First-principles data

HSE06 gives a vacancy–calcium defect pair (Vac_{Al}–Ca_{La}) in rhombohedral lanthanum aluminum oxide (remark: a level of Ca_La–v_Al may be missing) a metastable (2−/1−) level relative to the valence band maximum of 1.47 eV, a metastable (2−/1−) level's depth below the conduction band minimum of 3.99 eV, a metastable (3−/2−) level relative to the valence band maximum of 1.61 eV, a metastable (3−/2−) level's depth below the conduction band minimum of 3.85 eV, a metastable (4−/3−) level relative to the valence band maximum of 1.16 eV and a metastable (4−/3−) level's depth below the conduction band minimum of 4.30 eV.